Task: estimate the r2SCAN meta-GGA result for AgLiSrO2 [P-4m2, #115].
Answer: electron effective mass m* 0.73 mₑ